Within PBEsol, Sr (strontium) (space group P6₃/mmc) is found to have a lattice constant a of 4.177 Å, a c lattice constant of 13.79 Å, a density ρ of 2.793 g/cm³ and a mean nearest-neighbour distance of 4.177 Å. Measurements on Sr (fcc, Fm-3m) find a density of 2.58 g/cm³ (298 K, marked uncertain).
Cd₄S₂SeTe (space group Pmm2) (1.5 GPa) was studied in r2SCAN+rVV10, where its N(E) within ~0.2 eV of EF equals 0.133 states/eV per atom.
Within GFN1-xTB (tight binding), rock-salt TiC (space group Fm-3m) (+3% biaxial strain in the (111) plane, other dimensions held) is found to have an E_strained − E_unstrained of 32.48 meV/atom and a direction-averaged in-plane stress σip (positive for tension) of 16.37 GPa.
Within r2SCAN, cubic perovskite strontium tin oxide is found to have an energy relative to the Imma phase of 30.97 meV/atom.